Simulation summary

Crystal  Case  Theory  Remark  ¹⁷O quadrupolar coupling constant C_Q [MHz]
amorphous Ga2O3  O atom (bonded to 3 Ga; 2.69 Å from the defect) at an O vacancy (charge 0; the missing O was bonded to 3 Ga; nearest metals Ga at 1.5 Å, Ga at 1.6 Å, Ga at 2.1 Å, Ga at 3.2 Å and Ga at 3.4 Å)  HSE06 on r2SCAN geometries  such values missed their lab check; a learned potential made the glass  4.71